Computed values

Formula; Space group; Functional; Result; measured
tetragonal Cs2KMnF6; I4/mmm; r2SCAN+U+rVV10; "D_calc 4.37 g/cm^3; signed distance to the hull of all other phases (positive above) -39 meV/atom"; density = 4.24 g/cm³ (powder, pycnometry)
monoclinic NaCr2O5; C2/c; r2SCAN+U; "D_calc 3.70 g/cm^3; signed distance to the hull of all other phases (positive above) 73 meV/atom; density of states at the Fermi level 0.27 per eV per atom"; -
beta-PtO2; Pnnm; DFT-PBE; "D_calc 11.38 g/cm^3; signed distance to the hull of all other phases (positive above) -126 meV/atom; E_coh 4.41 eV/atom"; PtO2 (phase not stated): density = 10200 kg/m³ (298 K)
UAl4; Imma; DFT-PBE; "D_calc 6.11 g/cm^3; signed distance to the hull of all other phases (positive above) 4 meV/atom; E_coh 4.12 eV/atom; density of states at the Fermi level 1.45 per eV per atom"; density = 6.06 g/cm³ (orthorhombic)